DFT results

r2SCAN+rVV10//rev-vdW-DF2 gives the MoO(OH)Cl2* + H* -> MoOCl2* + H2O* step on the Si-terminated Mo5Si3(110) slab (remark: the same calculation in rev-vdW-DF2 missed its lab check; a bond is so stretched that an adsorbate may be little more than its pieces; close to its periodic image, so may depend on the cell's size; the barrier may be far too high, as the path may not begin at the reactant's lowest pose; only an estimate, as no saddle converged) an E_act vs. separately adsorbed reactants of 2.05 eV. DD-PBE0 on HSE06 geometries predicts that Li on Ga's site next to P on N's site in wurtzite GaN (P63mc) (charge -1, spin 1/2, about C3v symmetry, nucleus: Ga with 4 N at 1.94 to 1.95 Å, 4.72 Å from the atom with the most spin, mean of 6 alike) (remark: the isotropic part lacks core polarization) has an isotropic hyperfine parameter a(⁶⁹Ga) of -4.05 MHz and a b(⁶⁹Ga) (axial hf term, A∥ = a + 2b) of 0.67 MHz.